Calculated properties

Within r2SCAN with HSE06 band edges, rhodium on the zirconium site in m-ZrO2 (growth conditions chosen to minimise the dopant's formation energy, chemical potentials of -0.32 eV (Rh) and -8.68 eV (Zr) referenced to the elements) (remark: an unsure finite-size correction; not checked against measurements) is found to have a formation energy E_f of the defect with charge -4 for a Fermi level at the top of the valence band of 16.98 eV and a formation energy E_f of the defect with charge -5 for a Fermi level at the top of the valence band of 21.86 eV.

Within r2SCAN+rVV10, the reaction O-H* + InCp → O-In* + CpH (first ligand exchange) on hydroxylated α-Al2O3(0001), with 15.3 bridging OH per nm² (1.37 nm² cell) is found to have a d(In–O) of the new bond in the product of 2.39 Å.

Carbon on the oxygen site in A-type La2O3 (charge 0, spin 1, on the O site with 6 La at a mean 2.73 Å, about C2h symmetry, nucleus: O with 4 La at 2.34 to 2.44 Å, 5.07 Å from the atom with the most spin, mean of 4 alike) was studied in r2SCAN on HSE06 geometries (remark: in a test radical the isotropic part was over 25% off the all-electron value), where its isotropic ¹⁷O hyperfine constant A_iso equals -2.13 MHz and its ¹⁷O dipolar hyperfine coupling T (A∥ = a_iso + 2T) equals -0.82 MHz.

the aqueous equilibrium [Cu(NO3)2(H2O)4] + NO3⁻ ⇌ [Cu(NO3)3(H2O)2]⁻ + 2 H2O (ligand, in any protonation state: nitrate) was studied in LC-ωPBE-D3(BJ)/SMD//B3LYP-D4 with no outer waters (remark: the same calculation in ωB97M-V/SMD missed its lab check; the method's mean absolute error on like measurements is 10.4 log units), where its log10 of the complex formation constant at 25 °C equals 2.6.

An O atom (bonded to 2 Ga and 1 Zn; 3.97 Å from the defect) at an O vacancy holding one H (charge +1; as H on metal; the missing O was bonded to 1 Ga and 3 Zn; nearest metals Zn at 1.8 Å, Zn at 2.0 Å, Zn at 2.3 Å, Ga at 2.9 Å and Zn at 3.4 Å) in In-Ga-Zn oxide (amorphous, 2:1:3 metal atomic ratio) was studied in HSE06 on r2SCAN geometries (remark: such values missed their lab check; a learned potential made the glass), where its oxygen-17 quadrupolar coupling C_Q equals 5.06 MHz.

Manganese impurity atoms dissolved in NbN in P-6m2 (chemical potentials bounded by the elemental phases or spontaneous vacancy formation, competing compounds not considered) was studied in optB86b-vdW on r2SCAN geometries (remark: the same calculation in r2SCAN missed its lab check), where its equilibrium activation energy Q for diffusion via Nb vacancies in the Nb-rich limit, measured from its lowest-energy site equals 6.23 eV and its equilibrium activation energy Q for diffusion via Nb vacancies in the N-rich limit, measured from its lowest-energy site equals 3.56 eV.

Within r2SCAN on HSE06 geometries, Al on Y's site next to Hf on Y's site in cubic Y2O3 in Ia-3 (charge 0, spin 1/2, on the Y site with 6 O at a mean 2.28 Å and the Y site with 6 O at a mean 2.28 Å, about C1 symmetry, nucleus: Al with 4 O at 1.81 to 1.88 Å, part of the defect, 3.37 Å from the atom with the most spin) (remark: the isotropic part lacks core polarization) is found to have a ²⁷Al Fermi contact coupling A_iso of 15.3 MHz and a ²⁷Al anisotropic hyperfine constant b (A∥ = a + 2b) of 0.39 MHz.

Vacancy-mediated nickel diffusion in RhAl in Pm-3m (on the Al sublattice, in a pair with one Al vacancy) was studied in r²SCAN, where its Bader atomic charge of nickel in the transition-state configuration equals 0.30 e, its Ni magnetic moment at the saddle point equals 1.08 μB, its V_rel (saddle point) equals 0.1 Å^3 and its nearest nickel-rhodium distance at the transition state equals 2.33 Å.

Within DD-PBE0, interstitial H in amorphous In-Y oxide (In:Y = 5:1) (remark: a learned potential made the glass; not checked against measurements; some of its traps are shallow in r2SCAN, and may ionise in a larger cell) is found to have a s.d. over sites of ΔE(hydride → OH next to two trapped electrons) for q = -1 of 0.36 eV.

Substitutional Al on the Si site at the C core of the basal 90° Shockley partial dislocation in SiC in P63mc (4H polytype, Burgers vector 1/3⟨1-100⟩, line along ⟨11-20⟩, glide plane (0001), core structure: glide set, with the single-period reconstruction, one defect per 12.3 Å of line) was studied in HSE06 on r2SCAN geometries (remark: the same calculation in r2SCAN missed its lab check in Si), where its E_b to the dislocation (q = -1, E_b > 0 attractive) equals 0.47 eV.

The reaction O-Zr(NMe2)3* + N2H4 → O-Zr(NMe2)2(NHNH2)* + HNMe2 (co-reactant's ligand exchange; following O-H* + Zr(NMe2)4 → O-Zr(NMe2)3* + HNMe2; the grafted Zr is bonded to one O and one OH of the surface) on α-cristobalite SiO2(101) surface with 4.9 single silanol groups/nm² (lateral cell size 1.63 nm²) was studied in HSE06-D3(BJ)//r2SCAN+rVV10 with a ωB97M-V cluster correction (remark: not checked against measurements; the starting surface has a lower form), where its reactant adsorption energy (negative if bound) equals -0.91 eV.

polar orthorhombic (Pca21) Hf0.25Zr0.75O2 with Gd on 6.25% of the cation sites and compensating vacancies on 1.56% of the O sites (0 GPa, Zr23Hf7Gd2O63 quasirandom supercell, single configuration, single domain, 1-axis on the long axis, 3-axis on the polarization vector as defined from cubic fluorite) was studied in r2SCAN+rVV10 (remark: not checked against measurements), where its elastic constant C44 equals 84 GPa, its elastic constant C55 equals 79 GPa and its elastic constant C66 equals 114 GPa.

Within TASK on r2SCAN geometries, InGaZnO4 in the R3m structure with 2.78% Br occupancy of the O positions (dopant density 1.4×10²¹ cm⁻³) (separate Ga and Zn layers, neutral dopants (periodic supercell), site neighbored by 1 Ga and 3 Zn, pristine r2SCAN lattice, site symmetry C_s, spin-orbit coupling excluded) (remark: the same calculation in HSE06 missed its lab check) is found to have a conductivity effective mass along c (pristine host, rigid-band model, same electron density) of 0.557 m_e and an optical effective mass perpendicular to the c axis (undoped host, rigid bands, same electron concentration) of 0.444 m_e.

Within B3LYP-D4/C-PCM, the cleavage of the Y–O bond by HF in water for the YCl2(H2O)-OY(OH)2(H2O) cluster model of Y2O3 (plus 3 explicit H2O, etchant conc. 1 M, route beginning with attachment of the incoming group to the metal) (remark: this method missed its lab check; another path, with a much lower barrier, may be taken instead; the metal has fewer neighbors than in many solids, so may react far more easily than its film; the metal may hold too few waters; ωB97M-V's barriers on metals are below measured ones; forms with a further bridge, which can be much lower, were left out) is found to have a Gibbs free energy rise ΔG (25 °C, between the two barrier-defining points of ωB97M-V) of 46.1 kJ mol⁻¹.

An O atom (neighbours Ga at 1.84 Å (which has 4 O), In at 2.08 Å (5 O), In at 2.18 Å (5 O)) in amorphous InGaZnO4 of low density (5.24 g/cm³) (defect-free, quenched sample 6, 1 eV broadening, energy scale calibrated to ZnO's measured peak) was studied in r2SCAN with half a core hole (remark: not checked against measurements; a learned potential made the glass), where its O K-edge XAS peak cross-section (1st of 2 peaks) equals 0.93 Mb and its O K-edge XAS peak cross-section (peak 2 of 2) equals 1.25 Mb.

Within TASK, a Si vacancy with added 3 H near the interface of SiO2 on Si(001) (model 2) (d_int = 2.7 Å (in Si, from interface #1)) (remark: one site in one model; shallow levels aren't counted; includes a wider rearrangement of the stack) is found to have an equilibrium charge state at E_F = E_VBM of Si of 1 e and a stable charge state at the Si CBM of 0.00 e.

The reaction As-Se + HCl → As-Cl + H-Se of one molecule with one As-Se bond in a-As2Se3 (mean of representative bonds, n = 3) was studied in PBE0-D3(BJ) on r2SCAN+rVV10 geometries (remark: barely checked against measurements; a learned potential made the glass; probably about 0.2 eV too low, to judge by coupled cluster on molecules; many such bonds gave no path; at some sites it includes a lasting rearrangement of the glass; at some sites a higher saddle may lie on the way), where its energy of the transition state with respect to the separated reactants (free molecule and glass) equals 1.05 eV.

Al diffusion in Mo (bulk) was studied in r²SCAN (remark: this method missed its lab check), where its energy penalty for substitutional occupancy by Al relative to its most stable state there equals 0.00 eV and its energy of the Al–vacancy complex on Mo sites above the most stable Al configuration there equals 2.97 eV.

Within LAK on r2SCAN geometries, an O atom (bonded to 3 In and 1 Ga; 2.97 Å from the defect) at an O vacancy (charge 0; the missing O was bonded to 2 In and 1 Ga; nearest metals In at 1.9 Å, In at 2.1 Å, Ga at 2.1 Å, In at 3.4 Å and In at 3.5 Å) in amorphous ternary oxide containing indium and gallium in a mole ratio of 3 to 1 (remark: such values missed their lab check; a learned potential made the glass; it may ionize in a larger cell) is found to have an oxygen-17 quadrupolar coupling C_Q of -2.86 MHz.

germanium and tin co-doped ZrO2, monoclinic P21/c polymorph, 3.12% and 3.12% of cation sites respectively (zero external stress, random alloy modelled by one Zr30GeSnO64 SQS) was studied in LDA (remark: not checked against measurements), where its smallest of the three pseudocubic lattice parameters equals 5.079 Å, its b_pc (a_pc ≤ b_pc ≤ c_pc) equals 5.153 Å and its long-axis lattice parameter of the pseudocubic cell equals 5.259 Å.

Within RPBE ΔSCF on r2SCAN+rVV10 geometries, a C atom (bonded to H and 2 C, and to Pd of the surface) of intact adsorbed acetylacetone (enol) on bare Pd(111) (coverage 0.95 per nm²) (remark: not checked against measurements) is found to have a core-level C 1s binding-energy shift (relative to C bonded to H and 2 C in gaseous Hacac, after adding the adsorbate-free surface's work function) of -0.84 eV.

Within PBEsol on r2SCAN geometries, Au on Pd's site in amorphous Pd80Si20 (mean over sites) (remark: not checked against measurements; a learned potential made the glass) is found to have an energy of substitution with Au and Pd chemical potentials taken from the bulk elements of 0.39 eV.

Within HSE, S on C's site next to interstitial H in C in Fd-3m (charge 0, spin 1/2, about Cs symmetry, nucleus: S with 1 H at 1.28 Å and 4 C at 1.71 to 1.78 Å, part of the defect and with the most spin) is found to have a C_Q(³³S) of -9.44 MHz, an electric field gradient asymmetry parameter of 0.71, a Voronoi spin population of the atom of 0.316 electrons, an integrated s spin density inside the atomic PAW sphere of 0.020 electrons, a p-projected spin magnetization within the atom's PAW sphere of 0.130 electrons and a d-projected spin magnetization within the atom's PAW sphere of 0.109 electrons.

Within a mean-field microkinetic model on rev-vdW-DF2 (worse than guessing on published processes), thermal ALD of iridium films on Ir(211) from IrF6, with CH3OH as the second reactant (doses: 10 Pa for 2 s then 100 Pa for 10 s, with 5 s purges) (remark: this model missed its lab check; every site acts as a step edge in the model; whether it grows is reversed if a metal atom can join or leave the film with one halogen; etching, with solid C favoured; that may be false, as this functional puts deposition too far uphill) is found to have a net Ir loading per cycle at T = 400 °C of -18000 atoms/nm².

Within r2SCAN on r2SCAN+rVV10 geometries, a surface O atom (bonded to 2 Cu, and to Si of the adsorbate; 0.8 Å above the adsorbate-free surface's top heavy atom) beside reacted trisilylamine (split into H8NSi3 (on Cu and O) and H (on Cu)) on bare Cu2O(111) (coverage 0.81 per nm²) (remark: another termination may be more stable; the surface is metastable, as it has a lower form; other products may be lower) is found to have a ground-state Bader charge of O of -1.42 e and a Bader charge of O with the core hole (hole charge included) of -0.86 e.

Li migration by the vacancy mechanism in TiB2 in P6/mmm (on Ti's site, paired with a vacancy of Ti) was studied in RPBE on r2SCAN geometries (remark: not checked against measurements; may not be converged with the cell's size), where its vacancy–solute binding energy, positive for attraction equals -0.38 eV.

An O atom (bonded to 3 Ga; 3.92 Å from the defect) at an O vacancy (charge +2; the missing O was bonded to 3 Ga; nearest metals Ga at 2.3 Å, Ga at 2.3 Å, Ga at 2.9 Å, Ga at 3.0 Å and Zn at 3.3 Å) in amorphous ternary oxide containing gallium and zinc in a mole ratio of 5 to 1 was studied in HSE06 on r2SCAN geometries (remark: such values missed their lab check; a learned potential made the glass; includes a lasting rearrangement of the glass), where its oxygen-17 quadrupolar coupling C_Q equals 5.90 MHz.

Within DD-PBE0, interstitial oxygen in amorphous indium gallium zinc oxide (In:Ga:Zn = 4:2:3) (per-site values, averaged) (remark: a learned potential made the glass; not checked against measurements; it may sooner change its charge at some sites; a lower hop is often missed; the sites that gave a value needn't be typical) is found to have a lowest single-hop barrier (charge -2, the spare oxide ion moves on) of 0.64 eV.

Within ωB97M-V/SMD//B3LYP-D4, the intermediate in the aqueous oxidation of the Si-Si bond of Si(NH2)3-SiH3 (a cluster model of silicon-rich nitride) by H2O2 (3 further explicit waters, etchant at 1 mol/L, multistep oxidation; at this point: adduct) is found to have a bond order (Wiberg) of the Si–Si linkage to the departing fragment of 0.86, an IAO charge on the central Si atom of 1.38 e, a charge of the departing Si atom in the intrinsic atomic orbital basis of 0.27 e and a Si–O Wiberg index for the newly created bond of 0.54.

a freestanding ZrO2 membrane with (101) faces and 6 cation layers, derived from the tetragonal P42/nmc polymorph (planes indexed in a 3.6 Å × 3.6 Å × 5.2 Å cell, no surface passivation, 1 substitutional Ca (Zr site, 2nd cation layer) and 1 vacant O site per 45 Å² cell) was studied in r2SCAN+rVV10 (remark: this method missed its lab check; the doped film is only metastable with the dopants in the middle; includes a rearrangement of a face with the dopants in the middle), where its segregation energy of calcium relative to the middle of the film, negative if favourable equals -0.836 eV per Ca.

a HfSSe monolayer (S-Hf-Se from the bottom) on ZrS2, the upper layer displaced by 1/6 of the long diagonal of the cell relative to AbC CbA stacking (heterostructure strained to a common lattice, labels start at the bottom plane, capital letters mark anions, AbC AcB stacking sits at 1/3) was studied in r2SCAN+rVV10 (remark: not checked against measurements), where its E − E(AbC AcB) equals 38.09 meV per unit cell, its vertical distance between the nearest atomic planes of adjacent layers equals 3.358 Å and its electrostatic potential offset between vacuum plateaus (top minus bottom) equals -14.7 mV.

initially bare Nb(110), after adsorbing 3.3 O per nm² (0.92 nm² cell) was studied in rev-vdW-DF2//r2SCAN+rVV10 (remark: r2SCAN+rVV10 missed its lab check on level shifts), where its φ equals 4.53 eV and its ΔΦ relative to the unmodified surface equals -0.19 eV.